Q: What does LDA give for Mg3Au2Ag2(10-11) (R-3m) (11.7 Å thick film)?
A: The E_vac − E_F is 3.94 eV.